Simulation summary

## brookite TiO2, (001) plane strained biaxially by +1%
PBEsol results
maximum distance from O to its first-shell neighbors: 2.057 angstrom

## orthorhombic Zr3Pb2CaO9 (space group Amm2), uniaxial strain ε = -1% along [010]
PBEsol results
theoretical minimum vertical band gap: 3.331 eV

## rhombohedral ordered ZnGa0.5In1.5O4 (space group R-3m)
r2SCAN results
lattice parameter along the a axis: 6.251 angstrom
c-axis lattice parameter: 15.12 angstrom
mass density: 6.552 g/cm³
nearest-neighbor distance averaged over all atoms: 2.043 angstrom

## trigonal ordered MnSe0.5Te0.5 (space group P3m1)
rev-vdW-DF2 results
remark: not the ground state
mean Fermi velocity ⟨vF⟩: 1.496 10⁵ m/s
maximum local spin moment: 4.343 μ_B